Calculated properties

Compound  Space group  Case  Functional  Remark  Result
Me-amd* + SiH₃* formation from SiH₃N(C(CH₃)(NCH₃))(CH₃)* on a (0001)-oriented Co surface  -  Me-amd: N,N'-dimethylacetamidinate  RPBE//rev-vdW-DF2  it probably has a faster way to split; only an estimate, as no saddle converged; a reactant or product has no intact minimum  energy of the transition state relative to the gas-phase reactant 0.44 eV
dried amorphous SiO2, with strained, exposed Si and 1.4 free OH per nm²  -  surface O atom (bonded to H and Si, and to Al of the adsorbate; level with the adsorbate-free surface's top heavy atom) beside intact adsorbed AlEt3, coverage 0.69 per nm²  r2SCAN ΔSCF on r2SCAN+rVV10 geometries  its lab check passed, but had no case like this; one small patch, and a learned potential made the glass; the surface is metastable, as it has a lower form; at best metastable, as a reacted form is lower  core-level O 1s binding energy (from the vacuum level of the adsorbate-free surface, calibrated to one measured line) 539.61 eV; core-level O 1s binding-energy shift (relative to the substrate's own line) 1.44 eV; initial-state part of the O 1s shift (relative to the substrate's own line) 1.15 eV; final-state (screening) part of the O 1s shift (relative to the substrate's own line) 0.29 eV
zinc-blende BP  -  Ba_{B}  r2SCAN meta-GGA  this charge state isn't settled  Bader charge of the Ba atom (defect charge +2) 1.16 e
amorphous InGaZnO_x (In/Ga/Zn molar ratio 1/3/2)  -  O atom (neighbours Ga at 1.82 Å (which has 4 O), Zn at 1.87 Å (3 O), Zn at 1.90 Å (4 O); 2.38 Å from the defect) at an O vacancy holding two H (charge 0; as two H on metals; the missing O was bonded to 1 Ga and 3 Zn; nearest metals Zn at 1.7 Å, Zn at 2.0 Å, Ga at 2.3 Å, Zn at 2.9 Å and Ga at 3.2 Å)  LAK ΔSCF on r2SCAN geometries  not checked against measurements; a learned potential made the glass  core-level O 1s binding-energy shift (relative to its element's mean in the defect-free film) -1.16 eV
MgO  Fm-3m  F on O's site next to N on O's site, charge +1, spin 1/2, about C2 symmetry, nucleus: Mg with 4 O at 2.02 to 2.10 Å, 1 N at 2.10 Å and 1 F at 2.25 Å, 2.1 Å from the atom with the most spin, mean of 2 alike  DD-PBE0 on HSE06 geometries  the isotropic part lacks core polarization  isotropic ²⁵Mg hyperfine coupling a 3.02 MHz; axial ²⁵Mg hyperfine coupling b (A∥ = a + 2b) -0.38 MHz
Sn_Au at the Σ7 (321)[1̄11] STGB in fcc Au  -  GB coverage of one Sn atom per 0.32 nm², uniaxial strain along the GB normal at 0 K with no lateral strain, 44-site bicrystal supercell, shortest dimension 5.1 Å, 12 Å between GBs, zero strain at the solute-free bicrystal length, positive in tension  r2SCAN meta-GGA  not fully relaxed  normal stress (at 12% strain) 6.3 GPa
WC  P6̄m2, #187  Arᵢ, competing low-energy geometry, Ar_C plus the kicked-out C in an off-lattice position, Ar coordination: 6 W + 8 C, d(Ar–nearest ideal C site) = 0.17 Å  RPBE on rescaled r2SCAN geometries  not checked against measurements; the small cell strains the interstitial, raising its energy  relative energy (above r2SCAN's most stable site, which has Ar next to 6 W and 9 C, host C displaced off the lattice sites; without zero-point energy) 0.17 eV
Si vacancy near the interface of nitrided SiO₂ on the polar faces of 4H-SiC  -  1.3 Å into the 4H-SiC from interface 2, the C face, (000-1), of 4H-SiC against nitrided SiO2, at a site bonded to 2 C + 2 N  HSE06 hybrid DFT  one site in one model; one charge is only metastable; this method missed its lab check  transition level above valence band of 4H-SiC (-3/-4) 4.21 eV; transition level below conduction band of 4H-SiC (-3/-4) -1.08 eV; transition level above valence band of amorphous SiO2 (-3/-4) 6.50 eV; transition level below conduction band of amorphous SiO2 (-3/-4) 0.98 eV